Calculated properties

VCoSi(11-20) surface in P63mc, hexagonal, d_slab = 7.7 Å
functional: DFT (PBEsol)
surface energy per unit area: 2.86 J/m^2

NiCu2Al2(0 1 0) surface in Cm, monoclinic, d_slab = 7.1 Å
functional: EAM (force field)
surface energy per unit area: 1.43 J/m^2

bismuth pyrotitanate (Bi2Ti2O7) in C2/m, monoclinic, (1 1 0) facet, d_slab = 11.2 Å
functional: hybrid DFT (HSE06)
surface energy per unit area: 0.46 J/m^2

La3Co(1 0 0) surface in Pnma, orthorhombic, d_slab = 10.4 Å
functional: DFT (PBEsol)
surface energy per unit area: 1.02 J/m^2

Ni3Cu2Ga(1 0 0) surface in Cmmm, orthorhombic, d_slab = 7.3 Å
functional: DFT-LDA
remark: doubtful: it includes the strain energy of another functional's geometry
surface energy per unit area: 2.55 J/m^2

Co3Cu in P4/mmm, (110) surface, 8.7 Å film
functional: PET-OMat-S (machine-learned potential)
surface energy per unit area: 2.28 J/m^2

dimagnesium carbide (Mg2C) in Fm-3m, cubic, (1 1 0) facet, d_slab = 7.7 Å
functional: PBEsol+D3(BJ)
remark: doubtful: it includes the strain energy of another functional's geometry
surface energy per unit area: 1.86 J/m^2

AgCu3(0 0 1) surface in Imma, orthorhombic, d_slab = 14.7 Å
functional: DFT (PBEsol)
surface energy per unit area: 1.24 J/m^2

nickel disulfide (NiS2) in Pnnm, orthorhombic, (1 0 0) facet, d_slab = 18.1 Å
functional: DFT-LDA
remark: doubtful: it includes the strain energy of another functional's geometry
surface energy per unit area: 0.83 J/m^2

MoPt3Cu2(1 0 1) surface in P4/mmm, tetragonal, d_slab = 5.3 Å
functional: SevenNet-0 (machine-learned potential)
surface energy per unit area: 1.77 J/m^2

BaAu2InSn(1 1 0) surface in P4/nmm, tetragonal, d_slab = 7.3 Å
functional: hybrid DFT (HSE06)
remark: doubtful: it includes the strain energy of another functional's geometry
surface energy per unit area: 0.65 J/m^2

Mg2TaPt3(1 1 0) surface in P4/mmm, tetragonal, d_slab = 8.1 Å
functional: r²SCAN+SOC
surface energy per unit area: 1.92 J/m^2

fcc palladium(3 1 1) surface, d_slab = 8.2 Å
functional: CHGNet 0.3.0 (machine-learned potential)
surface energy per unit area: 1.20 J/m^2
lab value: Pd (fcc, Fm-3m): mean surface energy = 2.1 J/m²

Zr2CoNiSb2(1 1 0) surface in I-42d, tetragonal, d_slab = 4.3 Å
functional: MACE-MPA-0 (machine-learned potential)
surface energy per unit area: 1.49 J/m^2

Ca2Mg3Au2Ga(0 1 0) surface in Cm, monoclinic, d_slab = 10.9 Å
functional: hybrid DFT (HSE06)
remark: doubtful: it includes the strain energy of another functional's geometry
surface energy per unit area: 0.90 J/m^2

SrNi2Ge(11-20) surface in R-3m, rhombohedral, d_slab = 8.2 Å
functional: DFT (r2SCAN)
surface energy per unit area: 1.24 J/m^2

TiNb2Mo3(1 1 0) surface in P4/mmm, tetragonal, d_slab = 9.0 Å
functional: DFT (PBEsol)
surface energy per unit area: 2.63 J/m^2

Ag2SiTe3(0 1 0) surface in Imm2, orthorhombic, d_slab = 6.5 Å
functional: SCAN
remark: doubtful: it includes the strain energy of another functional's geometry
surface energy per unit area: 0.22 J/m^2

MgZrPd2(1 1 0) surface in Fm-3m, cubic, d_slab = 6.9 Å
functional: mBEEF
surface energy per unit area: 1.34 J/m^2

UTcC2(0 0 1) surface in Pnma, orthorhombic, d_slab = 5.5 Å
functional: rVV10+SOC
remark: doubtful: it includes the strain energy of another functional's geometry
surface energy per unit area: 2.89 J/m^2

VCoAs in Pnma, (001) surface, 3.4 Å film
functional: PET-OMat-S (machine-learned potential)
surface energy per unit area: 1.60 J/m^2

BaCaGa(1 0 1) surface in P4/nmm, tetragonal, d_slab = 4.3 Å
functional: DFT (r2SCAN)
surface energy per unit area: 0.51 J/m^2

Sc3Ir2Zn(1 1 0) surface in P4/mmm, tetragonal, d_slab = 6.7 Å
functional: PET-OMAD-S (machine-learned potential)
surface energy per unit area: 1.62 J/m^2

Na4TlI5(0 1 0) surface in Immm, orthorhombic, d_slab = 6.6 Å
functional: PBEsol+D3
remark: doubtful: it includes the strain energy of another functional's geometry
surface energy per unit area: 0.21 J/m^2